{"formula": "undercoordinated C site (one dangling bond, three bonds to Si) occupied by B instead of C near the interface of SiO2 on {0001}-oriented 4H-SiC", "case": "1.0 Å into the 4H-SiC from interface 2, the C face, (000-1), of 4H-SiC against SiO2", "xc": "HSE06", "remark": "one site in one model; this method missed its lab check", "isotropic B-11 hyperfine coupling of the atom with the most spin (charge state +1) [MHz]": 7.0}